According to HSE06, HfSiO4 (space group F-43m, cubic) (at the lattice parameters of TiSiO4) has a computed band gap of 7.6 eV. As measured, unstrained HfSiO4 (amorphous) has a band gap of 6.0 eV.

According to PBE, GeSiO4 (space group Cmmm, orthorhombic) has a computed band gap of 2.7 eV.